Relaxed structures from a DFT study of one triplet O2 molecule in amorphous Y2Si2O7

They can include metastable forms, forms that only their symmetry keeps from distorting, and reference structures, such as a clean host or a free molecule. Many lattices were held, and may come from another functional. Learned potentials proposed many of the starting structures, and made any amorphous part.

A cell of the film with one added O2 (72 O, 20 Si and 20 Y atoms, net moment 2 μB), relaxed in r2SCAN+rVV10:
112
Lattice="11.143 0.1058 -0.0613 0.1051 11.2073 -0.0547 -0.059 -0.0543 11.3881" pbc="T T T"
O 6.74 6.34 -0.04
O 10.93 0.267 0.094
O 3.366 1.588 0.108
Y 4.84 4.732 0.128
Si 10.19 7.129 0.054
O 5.482 11.01 0.16
O 10.33 5.575 0.467
O 7.692 1.244 0.811
O 8.103 3.92 0.95
Y 2.302 8.159 0.891
O 2.078 5.89 1.043
O 1.05 2.234 1.168
O 5.631 2.882 1.226
O 9.91 8.18 1.286
O 6.074 8.453 1.329
Si 2.68 2.077 1.439
Si 7.221 2.674 1.441
Y 9.321 10.941 1.379
Si 6.547 6.863 1.483
Y 10.236 3.713 1.743
O 3.133 3.648 1.815
O 5.427 5.879 2.099
O 3.711 9.386 2.162
Si 2.241 4.959 2.355
O 7.901 6.89 2.402
Si 5.288 9.303 2.508
O 9.608 1.709 2.599
O 3.03 1.113 2.691
Si 9.05 8 2.673
O 0.806 4.429 2.873
O 1.293 8.297 2.943
O 8.485 9.486 2.942
O 5.902 10.726 2.993
O 7.211 2.863 3.146
O 0.221 10.954 3.079
Y 5.1 1.691 3.304
O 2.968 5.689 3.552
Y 2.234 10.341 3.704
Si 10.417 1.02 3.816
O 9.406 4.366 3.782
O 10.084 7.466 3.794
O 5.513 8.305 3.81
Si 7.992 3.806 4.323
Y 4.907 5.463 4.31
Si 0.446 7.865 4.254
O 0.255 2.068 4.561
O 4.327 3.191 4.63
Y 7.537 10.41 4.765
O 9.449 0.317 4.925
Y 0.215 4.583 4.968
O 6.98 4.895 4.957
O 6.169 1.189 5.242
O 1.025 6.639 5.187
Si 4.935 8.508 5.347
O 3.367 8.931 5.314
O 0.577 9.113 5.333
O 2.339 0.541 5.377
O 8.33 2.716 5.502
Si 1.338 1.698 5.787
O 2.017 3.222 5.946
O 5.101 7.036 5.949
O 8.803 9.012 5.867
O 5.799 9.694 6.005
Si 3.724 3.283 6.152
Si 7.166 1.936 6.293
O 4.242 4.742 6.582
Y 2.005 7.934 6.727
Y 10.454 10.581 6.731
O 10.413 4.089 6.787
O 9.924 6.689 6.889
O 0.383 1.267 7.011
Si 8.925 8.013 7.129
O 7.557 0.677 7.231
O 3.96 2.099 7.22
O 6.497 3.105 7.272
Y 6.236 5.602 7.324
Y 5.28 11.189 7.553
Si 9.818 5.279 7.71
O 7.515 7.515 7.707
O 8.288 5.035 8.148
O 1.211 9.635 8.086
O 9.754 8.922 8.175
O 2.446 6.476 8.432
Y 10.355 2.44 8.513
O 3.568 8.707 8.526
O 3.365 11.193 8.707
O 9.839 0.336 8.811
Si 6.567 2.891 8.914
O 5.278 6.809 8.92
O 6.466 10.078 8.989
O 10.657 5.011 9.103
Si 2.523 9.892 9.065
Si 3.748 7.178 9.168
O 5.686 1.595 9.31
O 8.122 2.618 9.326
Y 3.26 2.098 9.453
O 6.116 4.245 9.654
Y 7.754 0.362 9.76
O 1.05 1.794 9.802
Y 7.077 8.193 9.787
Y 10.787 9.766 9.903
O 3.12 4.157 10.199
Y 1.454 5.478 10.239
O 8.971 7.098 10.328
Y 8.464 4.824 10.413
O 1.981 9.649 10.559
O 3.457 7.04 10.752
O 0.389 7.537 10.885
O 8.692 9.906 10.852
O 10.18 2.785 10.961
O 4.694 10.122 11.023
Si 0.24 1.601 11.2

A cell of the film with one added O2 (72 O, 20 Si and 20 Y atoms, net moment 2 μB), relaxed in r2SCAN+rVV10:
112
Lattice="11.143 0.1058 -0.0613 0.1051 11.2073 -0.0547 -0.059 -0.0543 11.3881" pbc="T T T"
O 6.751 6.342 -0.04
O 10.902 0.235 0.116
Y 4.849 4.798 0.136
Si 10.202 7.135 0.068
O 3.429 1.562 0.155
O 10.378 5.57 0.442
O 7.663 1.247 0.759
O 8.15 3.914 0.921
Y 2.299 8.159 0.909
O 2.084 5.885 1.052
O 1.069 2.187 1.186
O 5.655 2.949 1.202
O 9.943 8.178 1.308
O 6.107 8.496 1.265
Si 7.237 2.689 1.404
Y 9.275 10.913 1.362
Si 2.699 2.057 1.464
Si 6.56 6.901 1.471
Y 10.256 3.685 1.733
O 3.135 3.632 1.841
O 5.425 5.947 2.101
O 3.733 9.416 2.114
Si 2.247 4.949 2.366
O 7.913 6.9 2.388
Si 5.314 9.358 2.435
O 9.604 1.666 2.562
O 3.035 1.112 2.737
Si 9.072 7.993 2.69
O 0.803 4.43 2.872
O 8.492 9.471 2.949
O 5.959 10.779 2.864
O 1.32 8.252 2.985
O 7.24 2.855 3.108
O 0.202 10.889 3.061
Y 5.141 1.69 3.24
O 2.978 5.671 3.566
Y 2.231 10.303 3.681
Si 10.399 0.964 3.784
O 9.429 4.327 3.773
O 10.094 7.446 3.813
O 5.555 8.411 3.776
Si 8.006 3.781 4.311
Y 4.94 5.44 4.275
Si 0.458 7.828 4.291
O 0.251 1.998 4.513
O 4.461 3.19 4.611
Y 7.509 10.393 4.751
O 9.431 0.288 4.908
O 7.007 4.888 4.928
Y 0.221 4.54 4.973
O 6.177 1.163 5.195
O 1.026 6.609 5.239
Si 4.943 8.512 5.312
O 3.361 8.871 5.296
O 2.305 0.412 5.403
O 0.573 9.083 5.365
O 8.313 2.681 5.485
Si 1.349 1.63 5.723
O 2.098 3.112 5.696
O 5.164 7.029 5.874
O 8.778 9.031 5.881
O 5.77 9.697 6.021
Si 3.764 3.241 6.089
Si 7.137 1.918 6.276
O 4.189 4.73 6.554
Y 10.46 10.588 6.718
O 10.302 4.076 6.764
Y 2.006 7.957 6.771
O 9.849 6.678 6.861
O 0.399 1.301 6.985
Si 8.906 8.028 7.139
O 7.496 0.667 7.244
O 3.948 2.088 7.198
O 6.476 3.106 7.244
Y 6.188 5.637 7.329
O 1.637 4.715 7.395
Y 5.269 11.165 7.605
Si 9.718 5.273 7.68
O 7.495 7.578 7.758
O 8.191 5.069 8.13
O 1.238 9.672 8.112
O 1.607 3.806 8.242
O 9.809 8.908 8.152
Y 10.41 2.439 8.529
O 2.401 6.611 8.62
O 3.607 8.765 8.573
O 3.271 0.028 8.816
O 9.833 0.343 8.792
Si 6.572 2.917 8.89
O 5.253 6.82 8.922
O 10.526 5.035 9.101
Si 2.538 9.934 9.107
O 6.386 10.113 9.128
O 5.694 1.624 9.308
O 8.133 2.652 9.302
Si 3.764 7.26 9.279
Y 3.298 2.122 9.501
O 6.091 4.259 9.635
Y 7.745 0.394 9.768
O 1.092 1.681 9.836
Y 7.066 8.224 9.846
Y 10.794 9.767 9.894
O 3.104 4.183 10.305
Y 1.361 5.433 10.298
Y 8.448 4.854 10.392
O 8.967 7.123 10.365
O 1.999 9.659 10.595
O 8.684 9.899 10.827
O 10.24 2.77 10.948
O 3.606 7.128 10.877
O 0.399 7.536 10.886
Si 0.262 1.547 11.219

A cell of the film with one added O2 (72 O, 20 Si and 20 Y atoms, net moment 2 μB), relaxed in r2SCAN+rVV10:
112
Lattice="11.143 0.1058 -0.0613 0.1051 11.2073 -0.0547 -0.059 -0.0543 11.3881" pbc="T T T"
Si 10.205 7.083 0.048
O 10.93 0.155 0.118
Y 4.86 4.747 0.131
O 3.465 1.427 0.24
O 10.367 5.523 0.436
O 7.675 1.191 0.742
O 8.174 3.856 0.89
Y 2.3 8.082 0.891
O 2.075 5.815 1.048
O 1.087 2.106 1.196
O 5.675 2.901 1.165
O 6.096 8.444 1.225
O 9.961 8.133 1.287
Y 9.29 10.863 1.348
Si 7.255 2.638 1.375
Si 6.562 6.855 1.442
Si 2.704 1.982 1.511
Y 10.278 3.634 1.706
O 3.147 3.56 1.862
O 5.43 5.899 2.074
O 3.727 9.359 2.085
Si 2.254 4.886 2.362
O 7.917 6.856 2.351
Si 5.309 9.303 2.404
O 9.62 1.621 2.549
Si 9.08 7.942 2.661
O 3.034 1.05 2.793
O 5.963 10.718 2.834
O 0.816 4.359 2.872
O 8.499 9.419 2.923
O 1.318 8.191 2.961
O 7.252 2.808 3.079
O 0.217 10.845 3.054
Y 5.164 1.626 3.207
O 2.987 5.63 3.546
O 9.443 4.279 3.745
O 5.554 8.349 3.737
Y 2.233 10.244 3.682
Si 10.415 0.922 3.773
O 10.09 7.388 3.789
Y 4.946 5.364 4.248
Si 8.022 3.731 4.281
Si 0.456 7.764 4.266
O 0.259 1.958 4.517
O 4.434 3.109 4.557
Y 7.525 10.338 4.722
O 9.442 0.239 4.889
O 7.02 4.833 4.9
Y 0.224 4.47 4.969
O 6.212 1.114 5.164
O 1.019 6.54 5.213
Si 4.948 8.449 5.274
O 3.366 8.809 5.27
O 0.571 9.017 5.341
O 2.284 0.351 5.414
O 8.342 2.635 5.456
Si 1.351 1.586 5.735
O 2.095 3.078 5.755
O 5.175 6.968 5.835
O 8.788 8.98 5.856
O 5.779 9.636 5.977
Si 3.786 3.155 6.057
Si 7.173 1.864 6.251
O 4.272 4.643 6.48
Y 1.999 7.886 6.735
Y 10.464 10.544 6.706
O 10.326 4.045 6.779
O 9.855 6.641 6.855
O 0.391 1.251 6.986
O 4.027 1.968 7.126
Si 8.906 7.986 7.12
O 7.53 0.606 7.212
O 6.516 3.044 7.227
Y 6.212 5.58 7.281
Y 5.294 11.116 7.543
Si 9.723 5.24 7.683
O 7.492 7.531 7.727
O 2.624 3.85 8.142
O 8.19 5.024 8.112
O 9.79 8.876 8.141
O 1.235 9.608 8.091
O 1.372 3.876 8.214
Y 10.45 2.393 8.546
O 2.416 6.448 8.492
O 3.576 8.653 8.526
O 3.416 11.13 8.74
O 9.853 0.298 8.792
Si 6.595 2.863 8.872
O 5.25 6.74 8.89
O 10.489 5.033 9.125
Si 2.546 9.845 9.077
O 6.396 10.061 9.09
Si 3.738 7.137 9.195
O 5.725 1.559 9.29
O 8.152 2.607 9.3
Y 3.386 1.957 9.602
O 6.078 4.192 9.616
Y 7.764 0.336 9.741
O 1.152 1.562 9.844
Y 7.06 8.176 9.812
Y 10.801 9.712 9.88
Y 1.38 5.385 10.265
O 3.073 4.026 10.428
Y 8.435 4.826 10.373
O 8.957 7.09 10.36
O 2.019 9.579 10.571
O 3.51 6.979 10.787
O 8.692 9.854 10.813
O 10.297 2.697 10.929
O 0.404 7.471 10.858
Si 0.304 1.461 11.218
O 6.684 6.238 11.319

A cell of the film with one added O2 (72 O, 20 Si and 20 Y atoms, net moment 2 μB), relaxed in r2SCAN+rVV10:
112
Lattice="11.143 0.1058 -0.0613 0.1051 11.2073 -0.0547 -0.059 -0.0543 11.3881" pbc="T T T"
O 6.727 6.333 -0.008
Y 4.803 4.769 0.144
Si 10.211 7.112 0.09
O 10.946 0.257 0.167
O 3.357 1.539 0.226
O 10.353 5.552 0.479
O 7.672 1.269 0.787
Y 2.343 8.141 0.907
O 8.102 3.942 0.979
O 2.098 5.88 1.052
O 1.012 2.271 1.209
O 5.627 2.933 1.216
O 9.914 8.132 1.333
O 6.058 8.479 1.278
Si 7.211 2.695 1.447
Y 9.303 10.931 1.443
Si 2.629 2.08 1.516
Si 6.515 6.892 1.506
Y 10.218 3.712 1.776
O 3.116 3.645 1.88
O 5.375 5.942 2.126
O 3.725 9.432 2.154
Si 2.223 4.972 2.387
O 7.858 6.895 2.434
Si 5.323 9.432 2.422
O 9.5 1.721 2.62
Si 9.046 7.962 2.709
O 6.015 10.864 2.693
O 2.92 1.142 2.797
O 0.777 4.473 2.897
O 1.264 8.288 2.949
O 8.51 9.452 2.987
O 0.121 10.992 3.067
O 7.168 2.892 3.156
Y 5.103 1.687 3.265
O 2.962 5.719 3.564
Y 2.121 10.315 3.677
Si 10.315 1.042 3.84
O 9.345 4.385 3.786
O 10.079 7.388 3.821
O 5.644 8.621 3.832
Y 4.886 5.342 4.3
Si 0.434 7.828 4.27
Si 7.966 3.776 4.362
O 0.059 2.177 4.571
O 4.298 3.109 4.695
O 4.218 11.198 4.695
Y 7.483 10.345 4.776
O 9.394 0.305 4.961
Y 0.102 4.646 4.97
O 6.957 4.854 5.01
O 6.301 1.175 5.156
O 1.035 6.621 5.205
O 3.39 8.782 5.343
O 0.542 9.069 5.34
Si 4.991 8.49 5.352
O 1.642 0.347 5.461
O 8.34 2.722 5.567
Si 1.07 1.78 5.828
O 5.283 6.976 5.777
O 3.811 0.214 5.934
O 1.943 3.191 5.893
O 8.809 9.031 5.905
Si 3.636 3.304 6.182
O 5.839 9.59 6.182
Si 7.16 1.902 6.319
O 4.162 4.78 6.555
Y 10.507 10.633 6.746
O 10.411 4.146 6.822
Y 1.968 7.928 6.755
O 9.931 6.731 6.946
O 0.176 1.442 7.107
Si 8.933 8.06 7.184
O 7.467 0.662 7.323
O 3.84 2.187 7.322
O 6.451 3.078 7.283
Y 6.249 5.607 7.289
Si 9.806 5.314 7.75
O 7.533 7.556 7.787
Y 5.381 11.027 7.811
O 1.229 9.666 8.123
O 8.273 5.05 8.166
O 9.788 8.972 8.201
O 2.428 6.491 8.475
Y 10.272 2.509 8.627
O 3.586 8.711 8.551
O 3.383 11.188 8.785
O 9.812 0.362 8.894
Si 6.518 2.894 8.931
O 5.272 6.801 8.881
Si 2.537 9.885 9.109
O 10.622 5.018 9.155
Si 3.755 7.174 9.183
O 6.419 10.069 9.343
O 5.662 1.597 9.375
O 8.072 2.65 9.369
Y 3.259 2.068 9.559
O 6.07 4.257 9.66
Y 7.776 0.406 9.914
O 1.035 1.804 9.861
Y 7.085 8.142 9.892
Y 10.792 9.792 9.947
O 3.092 4.143 10.248
Y 1.432 5.464 10.265
Y 8.423 4.839 10.445
O 8.983 7.087 10.371
O 2.02 9.623 10.606
O 3.515 7.024 10.775
O 0.403 7.533 10.92
O 8.74 9.899 10.924
O 10.133 2.749 11.014
Si 0.22 1.592 11.249

A cell of the film with one added O2 (72 O, 20 Si and 20 Y atoms, net moment 2 μB), relaxed in r2SCAN+rVV10:
112
Lattice="11.1059 0.0941 0.065 0.0935 11.8725 0.4058 0.0668 0.4114 10.7812" pbc="T T T"
O 9.548 2.632 0.559
Si 3.216 4.088 0.62
O 4.832 3.933 0.657
O 8.663 8.945 0.677
O 8.749 6.188 0.784
O 0.093 7.145 0.816
O 2.333 2.765 0.981
O 6.95 1.864 1.113
Si 8.105 2.991 1.073
Si 10.343 5.868 1.15
O 4.325 10.161 1.064
O 0.821 0.506 1.19
Si 5.199 11.476 1.472
Y 6.389 5.396 1.593
O 2.693 5.285 1.653
Si 1.078 10.755 1.653
O 6.76 11.142 1.709
Si 3.143 6.88 1.753
O 10.899 9.908 2.026
O 4.736 7.034 2.125
Y 8.741 10.481 2.331
O 4.622 0.349 2.454
O 7.958 3.832 2.465
O 9.121 0.692 2.74
Y 2.458 1.037 2.693
O 10.355 5.558 2.707
O 2.277 7.861 2.725
O 2.124 10.664 2.885
Y 6.805 0.992 3.115
Y 0.132 7.496 3.266
O 9.164 8.597 3.436
O 5.286 4.811 3.483
O 7.41 6.512 3.497
O 0.26 2.065 3.639
O 3.319 2.841 3.637
Si 9.985 1.303 3.984
O 1.379 5.725 4.1
Si 4.685 3.543 4.223
Y 9.067 4.527 4.277
Si 8.333 7.566 4.323
Y 3.01 9.382 4.371
O 7.359 10.844 4.364
O 5.696 2.277 4.511
Y 5.348 6.88 4.469
O 5.154 9.239 4.513
O 8.88 2.226 4.803
Y 1.532 3.639 4.794
O 9.436 6.728 5.158
O 3.339 7.217 5.184
Si 6.506 9.81 5.233
O 2.828 11.727 5.242
O 10.45 11.886 5.331
Si 1.885 6.522 5.422
O 7.323 8.351 5.367
O 0.81 7.766 5.538
O 4.144 3.911 5.719
O 7.56 4.376 5.841
O 10.72 4.166 5.912
Y 4.275 1.665 6.228
O 1.977 2.168 6.431
O 1.976 5.297 6.492
O 5.621 6.103 6.529
O 2.539 9.597 6.671
O 6.154 10.393 6.7
Si 2.37 11.27 6.726
Y 8.003 2.446 6.924
Si 10.442 11.42 6.875
Si 6.918 5.278 7.028
O 9.896 9.941 7.069
O 6.149 0.946 7.167
Y 10.028 7.808 7.161
O 0.882 11.453 7.32
O 9.51 0.672 7.386
Si 10.861 4.402 7.498
Y 3.869 5.142 7.617
O 8.047 6.238 7.664
O 3.435 11.905 7.744
Si 2.093 2.438 8.024
O 9.51 3.708 8.13
O 6.364 4.135 8.094
O 10.858 5.929 8.103
O 2.935 7.187 8.075
O 6.764 8.365 8.132
Si 2.402 8.713 8.091
Si 6.365 11.247 8.099
O 3.687 2.854 8.197
O 0.963 3.609 8.341
O 5.587 8.032 8.255
O 0.833 8.515 8.622
O 7.849 10.992 8.73
O 7.846 1.671 9.099
O 3.221 9.563 9.149
O 1.697 1.402 9.189
O 5.414 10.776 9.288
Si 8.807 12.194 9.279
Y 8.95 5.379 9.435
O 9.246 7.864 9.43
Y 1.461 6.564 9.783
O 2.943 4.979 9.855
Y 3.317 11.642 9.94
Y 5.948 2.78 9.962
Y 10.795 9.687 10.445
O 9.842 11.686 10.374
Y 4.876 8.93 10.546
O 4.759 1.066 10.631
Y 0.513 2.643 10.687
O 7.461 4.428 10.733
O 10.972 5.254 10.807
O 6.726 7.623 10.766
Si 8.297 8.006 10.755
O 3.066 7.717 10.972
O 1.568 10.654 10.958

A cell of the film with one added O2 (72 O, 20 Si and 20 Y atoms, net moment 2 μB), relaxed in r2SCAN+rVV10:
112
Lattice="11.1059 0.0941 0.065 0.0935 11.8725 0.4058 0.0668 0.4114 10.7812" pbc="T T T"
O 8.571 8.979 0.505
Si 3.186 4.092 0.632
O 9.559 2.56 0.66
O 4.807 3.945 0.655
O 8.677 6.236 0.75
O 11.154 7.239 0.832
O 2.305 2.777 1.025
O 4.339 10.132 1.012
Si 8.108 2.98 1.102
Si 10.272 5.883 1.093
O 0.807 0.496 1.151
O 6.945 1.86 1.151
Si 1.097 10.745 1.53
Si 5.177 11.458 1.46
Y 6.38 5.395 1.577
O 2.684 5.3 1.653
Si 3.143 6.892 1.719
O 6.739 11.135 1.727
O 10.927 9.879 1.893
O 4.743 7.056 2.077
Y 8.79 10.54 2.099
O 4.591 0.317 2.446
O 7.941 3.861 2.466
O 10.321 5.534 2.642
Y 2.438 1.01 2.68
O 2.256 7.84 2.704
O 2.211 10.647 2.706
O 9.139 0.582 2.876
Y 6.788 0.927 3.14
O 9.056 8.534 3.145
Y 0.12 7.431 3.228
O 5.243 4.81 3.439
O 7.367 6.458 3.479
O 0.25 1.987 3.699
O 3.313 2.812 3.716
Si 9.943 1.299 4.096
O 1.329 5.686 4.11
Si 4.7 3.542 4.225
Si 8.315 7.574 4.181
Y 9.024 4.564 4.263
Y 2.995 9.384 4.301
O 0.383 9.799 4.424
O 5.71 2.271 4.485
Y 5.321 6.858 4.487
O 7.271 10.877 4.485
O 5.126 9.203 4.604
O 8.837 2.298 4.811
Y 1.482 3.589 4.789
O 10.326 9.765 4.894
O 9.479 6.805 5.01
O 3.295 7.186 5.138
O 2.736 11.662 5.173
O 7.38 8.339 5.291
Si 6.5 9.757 5.303
Si 1.873 6.45 5.445
O 10.331 12.038 5.647
O 0.779 7.622 5.699
O 4.295 3.942 5.753
O 10.689 4.162 5.919
O 7.523 4.433 5.85
Y 4.331 1.699 6.239
O 2.042 2.183 6.441
O 2.027 5.203 6.48
O 5.614 6.228 6.592
O 2.504 9.57 6.636
Si 2.402 11.246 6.698
Y 7.994 2.491 6.947
O 6.27 10.148 6.857
Si 6.921 5.382 7.026
O 6.215 0.86 7.072
Y 10.024 7.827 7.137
Si 10.498 11.534 7.163
O 0.985 11.531 7.418
Si 10.848 4.408 7.501
O 10.029 10.045 7.514
Y 3.909 5.151 7.631
O 8.08 6.355 7.582
O 9.615 0.799 7.681
O 3.537 11.862 7.652
Si 2.127 2.471 8.033
O 9.49 3.732 8.144
O 6.418 4.258 8.146
O 10.848 5.943 8.072
O 2.982 7.159 8.064
Si 2.43 8.679 8.057
Si 6.424 11.193 8.113
O 3.734 2.869 8.213
O 0.945 3.597 8.336
O 0.887 8.473 8.634
O 7.891 11.059 8.808
O 7.745 1.743 9.149
O 3.287 9.547 9.072
O 1.757 1.429 9.196
O 5.458 10.773 9.309
Y 8.866 5.417 9.377
O 9.28 7.836 9.377
Si 8.752 12.285 9.446
Y 1.426 6.553 9.765
O 2.898 4.951 9.865
Y 3.351 11.633 9.872
Y 5.911 2.822 10.012
Y 10.737 9.702 10.303
O 6.699 7.574 10.515
Y 4.883 8.912 10.482
O 4.748 1.064 10.628
Si 8.252 8.01 10.633
O 9.68 11.764 10.64
Y 0.501 2.651 10.684
O 7.481 4.41 10.75
O 10.873 5.255 10.748
O 1.531 10.692 10.799
O 3.05 7.719 10.939

A cell of the film with one added O2 (72 O, 20 Si and 20 Y atoms, net moment 2 μB), relaxed in r2SCAN+rVV10:
112
Lattice="11.1059 0.0941 0.065 0.0935 11.8725 0.4058 0.0668 0.4114 10.7812" pbc="T T T"
O 2.831 7.386 0.275
Si 3.249 4.103 0.568
O 8.518 8.96 0.619
O 4.858 3.875 0.668
O 8.638 6.248 0.666
O 2.286 2.813 0.815
O 11.089 7.304 0.816
O 9.621 2.65 0.955
O 0.78 0.502 1.115
O 7.012 1.812 1.115
Si 10.22 5.94 1.065
O 4.188 10.208 1.079
Si 8.104 3.005 1.179
Si 5.119 11.498 1.421
Y 6.317 5.383 1.575
Si 1.025 10.751 1.589
O 2.704 5.26 1.653
O 6.665 11.132 1.677
Si 3.069 6.859 1.789
O 10.846 9.886 1.968
O 4.675 7.082 2.095
Y 8.688 10.573 2.153
O 4.551 0.419 2.376
O 7.792 3.875 2.537
Y 2.387 1.034 2.63
O 10.189 5.69 2.625
O 2.187 7.75 2.828
O 9.058 0.599 2.916
O 2.035 10.62 2.851
Y 6.644 0.978 3.113
Y 11.064 7.688 3.255
O 8.998 8.743 3.392
O 0.4 1.953 3.544
O 3.129 2.937 3.522
O 5.169 4.837 3.461
O 7.308 6.588 3.511
Si 10.069 1.321 3.97
O 1.101 5.603 4.115
Si 4.486 3.578 4.162
Y 9.021 4.661 4.21
Si 8.221 7.685 4.298
O 6.957 10.787 4.322
O 5.474 2.303 4.446
Y 2.794 9.312 4.41
Y 5.257 6.814 4.541
O 9.193 2.468 4.738
O 4.924 9.104 4.749
Y 1.419 3.521 4.827
O 9.418 6.879 5.055
O 2.745 11.67 5.184
Si 1.675 6.467 5.347
O 3.225 6.919 5.27
O 0.798 7.859 5.388
O 7.241 8.388 5.426
Si 6.288 9.768 5.357
O 10.594 12.02 5.447
O 7.423 0.991 5.63
O 3.951 3.991 5.66
O 7.56 4.426 5.793
O 10.588 4.109 6.138
O 8.111 11.761 6.085
Y 4.411 1.756 6.372
O 2.048 2.242 6.545
O 1.593 5.317 6.552
O 5.595 6.066 6.661
O 2.517 9.591 6.683
Si 2.435 11.277 6.708
O 6.075 10.38 6.851
Y 8.68 2.788 7.004
Si 6.997 5.343 7.012
Si 10.577 11.49 6.966
Y 9.93 7.893 7.149
O 9.98 10.032 7.147
O 1.003 11.482 7.426
O 9.713 0.735 7.535
Si 0.089 4.56 7.509
Y 3.695 5.269 7.547
O 8.135 6.382 7.499
O 5.902 0.946 7.67
O 3.535 11.89 7.692
Si 2.238 2.557 8.124
O 2.857 7.218 8.071
Si 2.358 8.751 8.113
O 6.879 4.223 8.208
O 10.869 6.143 8.175
O 3.841 2.975 8.251
Si 6.301 11.22 8.276
O 9.98 3.799 8.482
O 1.299 3.873 8.468
O 0.806 8.577 8.653
O 7.867 11.108 8.737
O 8.034 1.835 9.064
O 3.239 9.555 9.149
O 1.758 1.483 9.2
O 9.14 7.981 9.337
Si 8.841 12.275 9.314
Y 8.847 5.433 9.355
O 5.479 10.579 9.468
Y 1.431 6.606 9.831
Y 6.06 2.72 9.874
O 3.102 5.181 9.856
Y 3.291 11.63 9.907
Y 10.701 9.699 10.387
O 4.766 1.061 10.544
O 9.722 11.725 10.531
Y 0.41 2.713 10.636
O 6.614 7.592 10.57
Si 8.161 8.057 10.634
Y 4.783 8.892 10.66
O 7.534 4.4 10.787
O 10.889 5.296 10.787
O 1.491 10.664 10.879

A cell of the film with one added O2 (72 O, 20 Si and 20 Y atoms, net moment 2 μB), relaxed in r2SCAN+rVV10:
112
Lattice="11.3825 -0.0127 -0.055 -0.011 11.2241 0.1663 -0.0553 0.1671 11.233" pbc="T T T"
O 5.763 5.317 0.121
Si 7.379 5.558 0.243
O 2.981 2.656 0.315
O 7.957 4.018 0.273
O 1.488 6.494 0.306
Si 1.168 8.106 0.307
O 8.629 9.327 0.436
Y 9.966 3.031 0.579
O 10.948 8.322 0.591
Si 0.298 5.45 0.862
O 2.11 9.04 1.144
O 0.046 0.912 1.156
O 0.706 3.947 1.207
O 3.12 0.237 1.288
Y 4.414 9.567 1.502
O 5.327 2.633 1.647
O 4.227 7.194 1.73
O 7.758 6.08 1.753
O 6.034 11.123 1.757
Y 8.299 11.052 2.023
O 11.046 6.214 2.086
Y 9.262 7.581 2.272
Si 5.748 1.262 2.416
Y 2.312 3.04 2.48
Y 7.076 4.014 2.557
O 9.499 3.248 2.742
Y 1.354 10.548 2.691
O 2.745 5.236 2.827
O 10.291 9.675 2.784
O 7.246 1.694 2.941
Si 4.076 6.182 2.963
O 7.731 9.156 3.181
O 5.325 5.236 3.357
O 3.39 9.632 3.446
O 4.959 0.892 3.793
O 1.354 8.075 3.797
O 9.209 0.405 3.895
O 2.267 0.958 3.873
O 0.67 3.475 3.871
Si 10.458 3.529 4.044
Y 0.925 5.902 4.012
Si 10.139 10.343 4.266
O 10.27 5.123 4.436
O 3.8 7.093 4.388
Si 2.806 8.459 4.367
O 3.68 3.015 4.465
O 8.507 7.124 4.507
Si 3.644 1.4 4.621
O 7.278 3.924 4.725
Si 7.952 8.62 4.691
O 0.264 10.597 4.773
Y 7.886 1.799 5.106
O 9.909 2.752 5.385
Y 5.1 4.366 5.443
O 9.283 9.446 5.39
O 6.626 8.897 5.592
Y 8.675 5.273 5.838
O 2.872 8.971 5.902
O 3.62 0.848 6.148
O 1.241 6.1 6.108
O 6.867 0.266 6.335
O 6.202 6.106 6.37
Y 1.65 10.905 6.371
O 6.024 2.719 6.794
Y 4.352 7.644 6.862
Si 6.686 9.94 6.881
O 3.826 5.256 7.062
O -0.012 0.683 7.193
O 8.428 3.465 7.439
Si 0.7 5.47 7.439
O 10.548 4.922 7.472
O 0.654 9.206 7.564
Y 10.492 2.527 7.747
O 5.284 9.738 7.665
O 8.218 6.419 7.759
O 7.909 9.414 7.793
Y 9.979 10.262 7.816
Si 6.638 6.144 7.937
Y 5.001 0.915 8.006
Si 6.954 3.289 7.987
O 1.592 4.23 8.038
Si 3.241 4.349 8.28
O 3.94 2.904 8.445
O 8.967 0.955 8.504
O 0.554 6.719 8.549
O 2.948 7.745 8.514
Si 1.391 8.148 8.532
O 6.396 4.676 8.642
O 2.938 10.744 8.557
O 5.717 7.198 8.728
Y 9.77 6.428 9.214
O 6.793 2.301 9.289
O 9.729 8.659 9.448
O 3.258 10.12 9.571
Si 7.866 1.034 9.717
O 3.547 5.031 9.728
Y 6.942 8.899 9.813
O 6.807 11.063 9.756
O 10.91 2.269 9.985
O 1.163 8.755 10.014
O 4.348 1.089 10.25
O 1.669 0.765 10.316
O 7.911 6.796 10.429
O 10.674 10.811 10.389
Y 4.889 3.41 10.624
Y 4.129 6.925 10.657
Si 0.132 0.962 10.77
Si 9.965 9.425 10.849
O 10.447 5.348 10.937
O 5.139 8.808 10.931
Si 3.006 1.252 11.139
O 8.473 1.33 11.2
